Calculated properties

Crystal & Symmetry & Functional & Remark & Result \\
\hline
ZnCr2O4 & Fd-3m & r²SCAN+U & without scattering by spins & lattice thermal conductivity along a at 300 K by the Boltzmann equation in r2SCAN+U 46.54 W/(m K); lattice thermal conductivity along b at 300 K by the Boltzmann equation in r2SCAN+U 46.54 W/(m K); lattice thermal conductivity along c at 300 K by the Boltzmann equation in r2SCAN+U 46.54 W/(m K); lattice thermal conductivity in its best direction at 300 K by the Boltzmann equation in r2SCAN+U 46.54 W/(m K); mean lattice thermal conductivity with one isotope of each element at 300 K by the Boltzmann equation in r2SCAN+U 48.01 W/(m K) \\
pyrophanite (manganese metatitanate) & R-3 & r²SCAN+U & without scattering by spins & lattice thermal conductivity along a at 300 K by the Boltzmann equation in r2SCAN+U 8.76 W/(m K); lattice thermal conductivity along b at 300 K by the Boltzmann equation in r2SCAN+U 8.76 W/(m K); lattice thermal conductivity along c at 300 K by the Boltzmann equation in r2SCAN+U 7.48 W/(m K); lattice thermal conductivity in its best direction at 300 K by the Boltzmann equation in r2SCAN+U 8.76 W/(m K); mean lattice thermal conductivity with one isotope of each element at 300 K by the Boltzmann equation in r2SCAN+U 8.35 W/(m K) \\
monoclinic copper nickel oxide Cu2NiO4 & C2/c & r²SCAN+U & without scattering by spins & lattice thermal conductivity along a at 300 K by the Boltzmann equation in r2SCAN+U 7.48 W/(m K); lattice thermal conductivity along b at 300 K by the Boltzmann equation in r2SCAN+U 8.43 W/(m K); lattice thermal conductivity along c at 300 K by the Boltzmann equation in r2SCAN+U 7.47 W/(m K); lattice thermal conductivity in its best direction at 300 K by the Boltzmann equation in r2SCAN+U 9.09 W/(m K); mean lattice thermal conductivity with one isotope of each element at 300 K by the Boltzmann equation in r2SCAN+U 8.29 W/(m K) \\
Y2NiMnO6 & P21/c & r²SCAN+U & without scattering by spins & lattice thermal conductivity along a at 300 K by the Boltzmann equation in r2SCAN+U 7.60 W/(m K); lattice thermal conductivity along b at 300 K by the Boltzmann equation in r2SCAN+U 7.15 W/(m K); lattice thermal conductivity along c at 300 K by the Boltzmann equation in r2SCAN+U 7.84 W/(m K); lattice thermal conductivity in its best direction at 300 K by the Boltzmann equation in r2SCAN+U 8.23 W/(m K); mean lattice thermal conductivity with one isotope of each element at 300 K by the Boltzmann equation in r2SCAN+U 7.67 W/(m K) \\
monoclinic SrMn2O(PO4)2 & C2 & r²SCAN+U & without scattering by spins & lattice thermal conductivity along a at 300 K by the Boltzmann equation in r2SCAN+U 3.45 W/(m K); lattice thermal conductivity along b at 300 K by the Boltzmann equation in r2SCAN+U 2.21 W/(m K); lattice thermal conductivity along c at 300 K by the Boltzmann equation in r2SCAN+U 1.26 W/(m K); lattice thermal conductivity in its best direction at 300 K by the Boltzmann equation in r2SCAN+U 3.47 W/(m K); mean lattice thermal conductivity with one isotope of each element at 300 K by the Boltzmann equation in r2SCAN+U 2.29 W/(m K) \\
orthorhombic copper nickel manganese oxide CuNiMnO4 & Imma & r²SCAN+U & without scattering by electrons or spins & lattice thermal conductivity along a at 300 K by the Boltzmann equation in r2SCAN+U 5.11 W/(m K); lattice thermal conductivity along b at 300 K by the Boltzmann equation in r2SCAN+U 9.48 W/(m K); lattice thermal conductivity along c at 300 K by the Boltzmann equation in r2SCAN+U 6.26 W/(m K); lattice thermal conductivity in its best direction at 300 K by the Boltzmann equation in r2SCAN+U 9.48 W/(m K); mean lattice thermal conductivity with one isotope of each element at 300 K by the Boltzmann equation in r2SCAN+U 6.99 W/(m K) \\
hexagonal mercury tungsten oxide Hg2W3O8 & P6_3mc & r²SCAN+U & - & lattice thermal conductivity along a at 300 K by the Boltzmann equation in r2SCAN+U 2.28 W/(m K); lattice thermal conductivity along b at 300 K by the Boltzmann equation in r2SCAN+U 2.28 W/(m K); lattice thermal conductivity along c at 300 K by the Boltzmann equation in r2SCAN+U 1.77 W/(m K); lattice thermal conductivity in its best direction at 300 K by the Boltzmann equation in r2SCAN+U 2.28 W/(m K); free path beyond which half of the heat is carried at 300 K by the Boltzmann equation in r2SCAN+U 18.2 nm; mean lattice thermal conductivity with one isotope of each element at 300 K by the Boltzmann equation in r2SCAN+U 2.12 W/(m K) \\
tetragonal zirconium tungsten oxide ZrWO4 & I4_1/amd & r²SCAN+U & without scattering by spins & lattice thermal conductivity along a at 300 K by the Boltzmann equation in r2SCAN+U 14.36 W/(m K); lattice thermal conductivity along b at 300 K by the Boltzmann equation in r2SCAN+U 14.36 W/(m K); lattice thermal conductivity along c at 300 K by the Boltzmann equation in r2SCAN+U 14.68 W/(m K); lattice thermal conductivity in its best direction at 300 K by the Boltzmann equation in r2SCAN+U 14.68 W/(m K); mean lattice thermal conductivity with one isotope of each element at 300 K by the Boltzmann equation in r2SCAN+U 14.53 W/(m K) \\